Q: What does r2SCAN+rVV10 give for an unsupported 6-cation-layer Hf0.5Zr0.5O2 (-111) slab cleaved from the monoclinic P21/c phase (Hf and Zr on alternating planes, each surface covered with 2 H2O per 44 Å² cell) (remark: not checked against measurements; sensitive to the arrangement of H)?
A: The mean bond length of O bound to 3 cations (at the face with the higher vacuum level) is 2.13 Å, the mean Bader charge of O bound to 3 cations (at the face with the higher vacuum level) is -1.32 e, the mean bond length of O bound to 4 cations (at the face with the higher vacuum level) is 2.18 Å, the mean Bader charge of O bound to 4 cations (at the face with the higher vacuum level) is -1.36 e, the mean bond length of OH bound to 1 cation (at the face with the higher vacuum level) is 2.09 Å and the mean Bader charge of OH bound to 1 cation (at the face with the higher vacuum level) is -0.69 e.

Task: estimate the r2SCAN+rVV10 result for a free-standing (112) slab of tetragonal (P42/nmc) HfO2 with 8 cation layers (indices for (a, b, c) = (3.6, 3.6, 5.2) Å, 1 H2O(ads) per 36 Å² on each side) (remark: not checked against measurements; it may have no barrier to the lower form; only metastable).
Answer: mean bond length of O bound to 3 cations (at the surface) 2.08 Å, mean Bader charge of O bound to 3 cations (at the surface) -1.30 e, mean bond length of OH bound to 1 cation (at the surface) 1.95 Å and mean Bader charge of OH bound to 1 cation (at the surface) -0.63 e